DFT results

| Formula | Symmetry | experiment | Theory | Result |
|---|---|---|---|---|
| Ba2 O4 Ti1 | I4/mmm | Ba2 O4 Ti1 (P21/c): formation enthalpy = -2243 kJ/mol, or -3.3211 eV/atom (298 K) | r2SCAN+rVV10 | ΔEf -3.35 eV/atom |
| BaLaMgAsO6 | P42/mmc | - | r2SCAN meta-GGA | ΔE vs. competing phases 62 meV atom⁻¹ |